{"compound": "Cd3Hg2Te5", "space_group": "Cm", "system": "S substituting for Te (next to 4 Cd), 1 in 15", "method": "DFT (r2SCAN)", "lattice constant a [Å]": 7.981, "b lattice parameter [Å]": 23.03, "cell parameter along the c axis [Å]": 4.610, "avg. dopant–NN distance (4 neighbors) [Å]": 2.593, "ΔV/V (per-atom volumes) [%]": -2.149}
{"compound": "h-YInO3", "system": "ruthenium substituting for indium, substituted fraction x = 1/6", "method": "hybrid DFT (HSE06)", "lattice constant a [Å]": 6.274, "cell parameter along the c axis [Å]": 12.17, "avg. dopant–NN distance (5 neighbors) [Å]": 2.067, "ΔV/V (per-atom volumes) [%]": -0.758}
{"compound": "triclinic Ga6AlP5As2", "space_group": "P1, triclinic", "system": "cadmium substituting for gallium (site 5 of 6), substituted fraction x = 1/12", "method": "DFT (r2SCAN)", "lattice constant a [Å]": 3.909, "b lattice parameter [Å]": 6.780, "cell parameter along the c axis [Å]": 11.80, "avg. dopant–NN distance (4 neighbors) [Å]": 2.530, "ΔV/V (per-atom volumes) [%]": 1.439}
{"compound": "orthorhombic Mg2NbAs3", "space_group": "Cmc21, orthorhombic", "method": "DFT (r2SCAN)", "remark": "doubtful: a reported test of magnetic order or of stability may not show what is said of it", "lattice constant a [Å]": 13.76, "cell parameter along the c axis [Å]": 5.341}